DFT results

trigonal ordered AgGa0.5Al0.5O2 (P-3m1) / r2SCAN / specific heat c at T = 300 K 0.411 J g⁻¹ K⁻¹
orthorhombic ZrTi2N4 (Cmcm), conduction electrons / r2SCAN with spin–orbit coupling (remark: The undoped crystal's own electrons and holes change the coefficient by 10 μV/K or more up to 10²⁰ per cm³ at 300 K, up to 10²¹ at 600 K and up to 10²¹ at 900 K, and the second set's often at heavier doping and lower temperature too. Those values, of which some even have their sign reversed, hang on the overlap, and on giving electrons and holes the same relaxation time. r2SCAN can close a real gap. HSE06 gives these bands no gap) / highest power factor normalised by the relaxation time at 300 K 0.95 ×10¹⁰ W/(m K² s)
orthorhombic BaCuSb3 (Cmcm) / r2SCAN+rVV10 / luminous transmittance T_lum for a 10 nm thin film 26 %
tetragonal Ru2AuZn9 (P4/mmm), Au-197 Mossbauer data / r2SCAN / ΔEQ(Au) 0.05 mm/s
CaY2Mg5 (I4/mmm) / r2SCAN / Ranganathan–Ostoja-Starzewski anisotropy index 6.1
hexagonal Ba3YbRuIrO9 (P6_3mc) / r2SCAN / Vzz at the Ir nucleus 35.8 ×10²¹ V/m² / Ir quadrupolar asymmetry parameter ηQ 0.17
Mg3Pd2PtZn3 (P-62m) / r2SCAN / Vzz at the Pt nucleus -8.22 ×10²¹ V/m² / Pt quadrupolar asymmetry parameter ηQ 0.00
non-crystalline SbTeSe (atomic ratio Sb:Te:Se = 9:54:37) / r2SCAN with HSE06's shift / calculated optical band gap (Tauc) 0.753 eV
YPt3Al9 (R32) / r2SCAN / average QTAIM charge of Pt -4.93 e
baddeleyite-type niobium oxynitride (P2_1/c), niobium interstitial (Nb_i) / r2SCAN with HSE06 band edges (remark: further charges may be stable) / zero-phonon transition energy for hole capture by the q = +3 defect 1.42 eV / reorganisation energy λ for hole capture by a centre of charge +3 0.40 eV / mean phonon energy Eph for capture of a hole by the +3 charge state 69 meV / peak emission energy Eem for hole capture at charge +3 (if radiative) 1.02 eV / spectral width of the emission at T = 300 K (h⁺ capture, initial q = +3) 0.42 eV
tetragonal lithium nitridotungstate (Li6WN4) (P4_2/nmc), conduction electrons / HSE06 with spin–orbit coupling / absolute Seebeck coefficient S(T = 300 K) at doping level N = 1e+18 cm⁻³ -645 μV/K / absolute Seebeck coefficient S(T = 300 K) at doping level N = 1e+19 cm⁻³ -448 μV/K / absolute Seebeck coefficient S(T = 300 K) at doping level N = 1e+20 cm⁻³ -258 μV/K / absolute Seebeck coefficient S(T = 300 K) at doping level N = 1e+21 cm⁻³ -113 μV/K
SnBS3 (P21/c) / r2SCAN with spin–orbit coupling / intrinsic electron or hole concentration at 900 K 2.1e+15 cm^-3